1. O3-lithium chromium oxide, F dopant on an O site, 1 in 14: mBJ (remark: not the ground state) total magnetization of the cell 20 μB, largest single-site spin moment (m$_{max}$) 2.710 μB
2. Ga$_4$Al$_3$Sb$_7$ (R3, no. 146), neutral Cu at an interstitial site, 28-atom cell, from the pure elements: r2SCAN+rVV10 (remark: doubtful: it includes the strain energy of another functional's geometry) E$_{form}$ 1.9 eV
3. (001) Ni$_4$Au$_2$Si$_7$ surface (C2/m, no. 12), 22.4 Å film: LDA (remark: doubtful: it includes the strain energy of another functional's geometry) γ$_{surf}$ 2.3 J/m2
4. LaRhSiN (P4/nmm), (100) surface, 5.9 Å film: HSE06 average DOS within approximately ±0.2 eV of the Fermi level 0.477 states/eV per atom
5. TaIr$_7$ (Fm$\bar{3}$m, no. 225), neutral C at an interstitial site, 32-atom cell: PBEsol average DOS within approximately ±0.4 eV of the Fermi level 0.696 states/eV per atom
6. Y$_8$SbTe$_4$Se$_3$ (R$\bar{3}$m, no. 166), Br dopant on a Te site (site 1 of 2), 1 in 8: r2SCAN+SOC average DOS within approximately ±0.4 eV of the Fermi level 0.455 states/eV per atom
7. (001) La$_2$Ni$_3$Si$_2$ surface (C2/m, no. 12), 5.9 Å film: WC vacuum work function 3.0 eV
8. ZrSnS$_3$Se (P3m1, no. 156): r2SCAN+D3(BJ) a 3.693 Å, unit-cell edge length c 24.04 Å
9. Pd2Ni (I4/mmm), (100) surface, 4.1 Å film: PBEsol total magnetic moment per atom 0.6 μB per atom
10. Mn$_3$Al$_3$Si$_2$Ge (Fmm2, no. 42): r2SCAN calculated E$_g$ 0.8 eV
11. KRuO4 (I41/a): r2SCAN total magnetic moment per atom 0.2 μB per atom
12. NbTi$_2$Te$_2$Se$_4$ (C2/m, no. 12): r2SCAN+rVV10 mean separation ⟨d⟩ between tellurium and its 3 closest neighbors 2.776 Å, mean separation ⟨d⟩ between selenium and its 3 closest neighbors 2.570 Å
13. Gd6BiO12 (R-3), neutral Cu interstitial, 38-atom cell: HSE06 (remark: doubtful) total magnetization of the cell 83 μB, largest single-site spin moment (m$_{max}$) 6.843 μB
14. Mo3VS4Te4 (Imm2), neutral S vacancy (next to 2 Mo and 1 V), 24-atom cell: r2SCAN+rVV10 mean radial displacement of the defect's first coordination shell (positive outward) 0.175 Å, maximum host-atom displacement Δr$_{max}$ 0.524 Å
15. rhombohedral BTO (R3m, no. 160), Si dopant on an O site, 1 in 21: PBEsol (remark: doubtful) calculated largest gap near E$_F$ 1.167 eV; vs lab value: undoped BaTiO3 (perovskite, P4mm): band gap 3.3 eV (approximate)
16. gamma-nickel(II) orthosilicate, Fe dopant on a Ni site, 1 in 8: r2SCAN50 calculated largest gap near E$_F$ 7.764 eV, calculated ε(lowest unoccupied) − ε(highest occupied) 7.764 eV, total magnetization of the cell 18 μB, largest single-site spin moment (m$_{max}$) 3.736 μB